First-principles data

LAK predicts that Au$_{2}$Lu [I4/mmm, #139] (cell and coordinates from the r²SCAN meta-GGA) has a G/A (ballistic) across (001) of 0.511 ×10¹⁵ S/m², a G/A (ballistic) across (100) of 0.447 ×10¹⁵ S/m², a G/A (ballistic) across (110) of 0.476 ×10¹⁵ S/m², a G/A (ballistic) across (101) of 0.477 ×10¹⁵ S/m² and a G/A (ballistic) across (111) of 0.478 ×10¹⁵ S/m².

DFT (PBEsol) predicts that PdYZn [P-62m, #189] (cell and coordinates from the r²SCAN meta-GGA) has a G/A (ballistic) across (0001) of 0.654 ×10¹⁵ S/m², a G/A (ballistic) across (10-10) of 0.422 ×10¹⁵ S/m², a G/A (ballistic) across (11-20) of 0.416 ×10¹⁵ S/m² and a G/A (ballistic) across (10-11) of 0.639 ×10¹⁵ S/m².

LAK predicts that Pd$_{2}$Ta [Immm, #71] (r2SCAN-optimized geometry with lattice parameters a < b < c) has a G/A (ballistic) across (001) of 0.492 ×10¹⁵ S/m², a G/A (ballistic) across (100) of 0.910 ×10¹⁵ S/m², a G/A (ballistic) across (010) of 0.881 ×10¹⁵ S/m², a G/A (ballistic) across (110) of 0.893 ×10¹⁵ S/m², a G/A (ballistic) across (101) of 0.895 ×10¹⁵ S/m² and a G/A (ballistic) across (011) of 0.828 ×10¹⁵ S/m².

DFT (PBEsol) predicts that tetragonal tin monophosphide (remark: not checked against measurements) has a G/A (ballistic) across (001) of 0.287 ×10¹⁵ S/m², a G/A (ballistic) across (100) of 0.793 ×10¹⁵ S/m², a G/A (ballistic) across (110) of 0.685 ×10¹⁵ S/m², a G/A (ballistic) across (101) of 0.682 ×10¹⁵ S/m², a G/A (ballistic) across (111) of 0.648 ×10¹⁵ S/m² and a direction-averaged specific Sharvin conductance of 0.621 ×10¹⁵ S/m².

DFT (r2SCAN) predicts that In$_{2}$LaPd [Cmcm, #63] (r2SCAN cell and atomic positions, with b > c > a) has a G/A (ballistic) across (001) of 0.408 ×10¹⁵ S/m², a G/A (ballistic) across (100) of 0.401 ×10¹⁵ S/m², a G/A (ballistic) across (010) of 0.402 ×10¹⁵ S/m², a G/A (ballistic) across (110) of 0.416 ×10¹⁵ S/m², a G/A (ballistic) across (101) of 0.415 ×10¹⁵ S/m² and a G/A (ballistic) across (011) of 0.433 ×10¹⁵ S/m².

DFT (PBEsol) predicts that Ba3Al2Ge2 [Immm] (r2SCAN structure, axes a < b < c) has a G/A (ballistic) across (001) of 0.0522 ×10¹⁵ S/m², a G/A (ballistic) across (100) of 0.268 ×10¹⁵ S/m², a G/A (ballistic) across (010) of 0.157 ×10¹⁵ S/m², a G/A (ballistic) across (110) of 0.241 ×10¹⁵ S/m², a G/A (ballistic) across (101) of 0.262 ×10¹⁵ S/m² and a G/A (ballistic) across (011) of 0.153 ×10¹⁵ S/m².

DFT (PBEsol) predicts that LuPdIn [P-62m] (remark: not checked against measurements) has a G/A (ballistic) across (0001) of 0.638 ×10¹⁵ S/m², a G/A (ballistic) across (10-10) of 0.357 ×10¹⁵ S/m², a G/A (ballistic) across (11-20) of 0.364 ×10¹⁵ S/m², a G/A (ballistic) across (10-11) of 0.627 ×10¹⁵ S/m² and a direction-averaged specific Sharvin conductance of 0.502 ×10¹⁵ S/m².

LAK predicts that shandite-type Ni3Sn2S2 [R-3m] (r2SCAN structure) has a G/A (ballistic) across (0001) of 0.315 ×10¹⁵ S/m², a G/A (ballistic) across (10-10) of 0.452 ×10¹⁵ S/m², a G/A (ballistic) across (11-20) of 0.449 ×10¹⁵ S/m² and a G/A (ballistic) across (10-11) of 0.436 ×10¹⁵ S/m².

r2SCAN with spin–orbit coupling predicts that CaP$_{2}$Pd$_{2}$ [I4/mmm, #139] (cell and coordinates from the r²SCAN meta-GGA) has a G/A (ballistic) across (001) of 0.655 ×10¹⁵ S/m², a G/A (ballistic) across (100) of 0.485 ×10¹⁵ S/m², a G/A (ballistic) across (110) of 0.497 ×10¹⁵ S/m², a G/A (ballistic) across (101) of 0.532 ×10¹⁵ S/m² and a G/A (ballistic) across (111) of 0.512 ×10¹⁵ S/m².

DFT (r2SCAN) predicts that hexagonal Ni$_{3}$Sn (cell and coordinates from the r²SCAN meta-GGA) has a G/A (ballistic) across (0001) of 0.836 ×10¹⁵ S/m², a G/A (ballistic) across (10-10) of 0.440 ×10¹⁵ S/m², a G/A (ballistic) across (11-20) of 0.460 ×10¹⁵ S/m² and a G/A (ballistic) across (10-11) of 0.676 ×10¹⁵ S/m².

hybrid DFT (HSE06) predicts that C14 Laves phase Na2Ba [P63/mmc] (r2SCAN structure) (remark: a lower, magnetic state may exist) has a G/A (ballistic) across (0001) of 0.141 ×10¹⁵ S/m², a G/A (ballistic) across (10-10) of 0.228 ×10¹⁵ S/m², a G/A (ballistic) across (11-20) of 0.236 ×10¹⁵ S/m² and a G/A (ballistic) across (10-11) of 0.221 ×10¹⁵ S/m².

r2SCAN with spin–orbit coupling predicts that cubic Laves phase Au$_{2}$Na (cell and coordinates from the r²SCAN meta-GGA) has a G/A (ballistic) across (001) of 0.473 ×10¹⁵ S/m², a G/A (ballistic) across (110) of 0.474 ×10¹⁵ S/m² and a G/A (ballistic) across (111) of 0.450 ×10¹⁵ S/m².

r2SCAN with spin–orbit coupling predicts that GeLuPt [Pnma, #62] (structure optimized with r2SCAN, axes chosen so that c > a > b) has a G/A (ballistic) across (001) of 0.297 ×10¹⁵ S/m², a G/A (ballistic) across (100) of 0.341 ×10¹⁵ S/m², a G/A (ballistic) across (010) of 0.550 ×10¹⁵ S/m², a G/A (ballistic) across (110) of 0.493 ×10¹⁵ S/m², a G/A (ballistic) across (101) of 0.329 ×10¹⁵ S/m² and a G/A (ballistic) across (011) of 0.500 ×10¹⁵ S/m².

TASK predicts that B$_{2}$Co$_{2}$Y [I4/mmm, #139] (remark: not checked against measurements) has a G/A (ballistic) across (001) of 0.663 ×10¹⁵ S/m², a G/A (ballistic) across (100) of 0.428 ×10¹⁵ S/m², a G/A (ballistic) across (110) of 0.477 ×10¹⁵ S/m², a G/A (ballistic) across (101) of 0.480 ×10¹⁵ S/m², a G/A (ballistic) across (111) of 0.486 ×10¹⁵ S/m² and a direction-averaged specific Sharvin conductance of 0.524 ×10¹⁵ S/m².

hybrid DFT (HSE06) gives molybdenum (cell and coordinates from the r²SCAN meta-GGA) a G/A (ballistic) across (001) of 1.15 ×10¹⁵ S/m², a G/A (ballistic) across (110) of 1.06 ×10¹⁵ S/m² and a G/A (ballistic) across (111) of 1.11 ×10¹⁵ S/m².

r2SCAN with spin–orbit coupling predicts that OsSi [Pm-3m] (remark: not checked against measurements) has a G/A (ballistic) across (001) of 0.349 ×10¹⁵ S/m², a G/A (ballistic) across (110) of 0.333 ×10¹⁵ S/m², a G/A (ballistic) across (111) of 0.333 ×10¹⁵ S/m² and a direction-averaged specific Sharvin conductance of 0.337 ×10¹⁵ S/m².

RPBE predicts that FeB-type HfSi [Pnma] (remark: not checked against measurements) has a G/A (ballistic) across (001) of 0.220 ×10¹⁵ S/m², a G/A (ballistic) across (100) of 0.233 ×10¹⁵ S/m², a G/A (ballistic) across (010) of 0.249 ×10¹⁵ S/m², a G/A (ballistic) across (110) of 0.242 ×10¹⁵ S/m², a G/A (ballistic) across (101) of 0.230 ×10¹⁵ S/m² and a G/A (ballistic) across (011) of 0.244 ×10¹⁵ S/m².

DFT (r2SCAN) gives Y3Pd2Si3 [Cmcm] (r2SCAN structure, axes a < b < c) a G/A (ballistic) across (111) of 0.261 ×10¹⁵ S/m².

DFT (PBEsol) predicts that NbNiP$_{2}$ [Pnma, #62] (structure optimized with r2SCAN, axes chosen so that c > a > b) has a G/A (ballistic) across (111) of 0.308 ×10¹⁵ S/m².

DFT (r2SCAN) gives lutetium tetraboride [P4/mbm, #127] (cell and coordinates from the r²SCAN meta-GGA) a G/A (ballistic) across (001) of 0.358 ×10¹⁵ S/m², a G/A (ballistic) across (100) of 0.215 ×10¹⁵ S/m², a G/A (ballistic) across (110) of 0.209 ×10¹⁵ S/m², a G/A (ballistic) across (101) of 0.323 ×10¹⁵ S/m² and a G/A (ballistic) across (111) of 0.300 ×10¹⁵ S/m².

r2SCAN with spin–orbit coupling predicts that 1T-Nb2CS2 [P-3m1] (r2SCAN structure) (remark: without dispersion, so weakly bound layers or chains may lie too far apart) has a G/A (ballistic) across (0001) of 0.0811 ×10¹⁵ S/m², a G/A (ballistic) across (10-10) of 0.468 ×10¹⁵ S/m², a G/A (ballistic) across (11-20) of 0.477 ×10¹⁵ S/m² and a G/A (ballistic) across (10-11) of 0.448 ×10¹⁵ S/m².

DFT (PBEsol) gives AuTl$_{2}$ [I4/mcm, #140] (cell and coordinates from the r²SCAN meta-GGA) a G/A (ballistic) across (001) of 0.408 ×10¹⁵ S/m², a G/A (ballistic) across (100) of 0.465 ×10¹⁵ S/m², a G/A (ballistic) across (110) of 0.469 ×10¹⁵ S/m², a G/A (ballistic) across (101) of 0.421 ×10¹⁵ S/m² and a G/A (ballistic) across (111) of 0.434 ×10¹⁵ S/m².

hybrid DFT (HSE06) predicts that lanthanum diiodide [I4/mmm, #139] (cell and coordinates from the r²SCAN meta-GGA) (remark: without dispersion, so weakly bound layers or chains may lie too far apart) has a G/A (ballistic) across (001) of 0.0295 ×10¹⁵ S/m², a G/A (ballistic) across (100) of 0.211 ×10¹⁵ S/m², a G/A (ballistic) across (110) of 0.239 ×10¹⁵ S/m², a G/A (ballistic) across (101) of 0.204 ×10¹⁵ S/m² and a G/A (ballistic) across (111) of 0.235 ×10¹⁵ S/m².

LAK gives L12 Ir$_{3}$Zr [Pm-3m, #221] (remark: not checked against measurements) a G/A (ballistic) across (001) of 0.873 ×10¹⁵ S/m², a G/A (ballistic) across (110) of 0.846 ×10¹⁵ S/m², a G/A (ballistic) across (111) of 0.856 ×10¹⁵ S/m² and a direction-averaged specific Sharvin conductance of 0.859 ×10¹⁵ S/m².

LAK predicts that Ag$_{2}$BaGe$_{2}$ [I4/mmm, #139] (cell and coordinates from the r²SCAN meta-GGA) has a G/A (ballistic) across (001) of 0.558 ×10¹⁵ S/m², a G/A (ballistic) across (100) of 0.439 ×10¹⁵ S/m², a G/A (ballistic) across (110) of 0.432 ×10¹⁵ S/m², a G/A (ballistic) across (101) of 0.462 ×10¹⁵ S/m² and a G/A (ballistic) across (111) of 0.447 ×10¹⁵ S/m².

hybrid DFT (HSE06) gives B$_{2}$ReTi$_{2}$ [P4/mbm, #127] (cell and coordinates from the r²SCAN meta-GGA) a G/A (ballistic) across (001) of 0.567 ×10¹⁵ S/m², a G/A (ballistic) across (100) of 0.306 ×10¹⁵ S/m², a G/A (ballistic) across (110) of 0.289 ×10¹⁵ S/m², a G/A (ballistic) across (101) of 0.507 ×10¹⁵ S/m² and a G/A (ballistic) across (111) of 0.465 ×10¹⁵ S/m².

hybrid DFT (HSE06) predicts that In$_{3}$Pt$_{2}$ [P-3m1, #164] (cell and coordinates from the r²SCAN meta-GGA) has a G/A (ballistic) across (0001) of 0.314 ×10¹⁵ S/m², a G/A (ballistic) across (10-10) of 0.453 ×10¹⁵ S/m², a G/A (ballistic) across (11-20) of 0.443 ×10¹⁵ S/m² and a G/A (ballistic) across (10-11) of 0.420 ×10¹⁵ S/m².

DFT (r2SCAN) gives Ni$_{4}$SiY [Cmmm, #65] (cell chosen so that a < b) (remark: not checked against measurements) a G/A (ballistic) across (111) of 0.660 ×10¹⁵ S/m² and a direction-averaged specific Sharvin conductance of 0.670 ×10¹⁵ S/m².

LAK predicts that Nb$_{5}$OPt$_{3}$ [P6$_{3}$/mcm, #193] (cell and coordinates from the r²SCAN meta-GGA) has a G/A (ballistic) across (0001) of 0.504 ×10¹⁵ S/m², a G/A (ballistic) across (10-10) of 0.323 ×10¹⁵ S/m², a G/A (ballistic) across (11-20) of 0.325 ×10¹⁵ S/m² and a G/A (ballistic) across (10-11) of 0.463 ×10¹⁵ S/m².

r2SCAN with spin–orbit coupling gives Chevrel-phase Mo$_{6}$S$_{8}$Tl (cell and coordinates from the r²SCAN meta-GGA) a G/A (ballistic) across (0001) of 0.171 ×10¹⁵ S/m², a G/A (ballistic) across (10-10) of 0.179 ×10¹⁵ S/m², a G/A (ballistic) across (11-20) of 0.176 ×10¹⁵ S/m² and a G/A (ballistic) across (10-11) of 0.181 ×10¹⁵ S/m².

LAK gives SrAu2In2 [Pnma] (r2SCAN structure, axes b < a < c) a G/A (ballistic) across (111) of 0.414 ×10¹⁵ S/m².

LAK gives Cu$_{2}$La$_{2}$Mg [P4/mbm, #127] (cell and coordinates from the r²SCAN meta-GGA) a G/A (ballistic) across (001) of 0.466 ×10¹⁵ S/m², a G/A (ballistic) across (100) of 0.455 ×10¹⁵ S/m², a G/A (ballistic) across (110) of 0.440 ×10¹⁵ S/m², a G/A (ballistic) across (101) of 0.473 ×10¹⁵ S/m² and a G/A (ballistic) across (111) of 0.471 ×10¹⁵ S/m².